Ni7 Si1 in Fm-3m by PBEsol+DMFT → largest long-lived d-shell local moment in the paramagnetic state 0.259 μ_B, instantaneous d-shell moment (maximum over sites) 1.044 μ_B